DFT results

MACE-MPA-0 (machine-learned potential) gives MnPt2Al4 (R-3m, no. 166) (remark: without LO-TO splitting) a highest optical phonon frequency at Γ of 335 cm⁻¹. r2SCAN+D3(BJ)-ATM predicts that P substituting for Te in Y5Te (P4/mmm) (1 in 4) has a substitutional energy of 0.35 eV. DFT-LDA predicts that Sc2Co3In (P6_3/mmc, no. 194) (remark: doubtful) has a magnetic moment of 0.17 μB per atom. mBEEF predicts that a Pd_Cu center in CaCu2SiS4 (I-42m, no. 121) (substituted fraction x = 1/8) has a M_tot per cell of 1 μB and a maximum site-projected spin moment of 0.494 μB.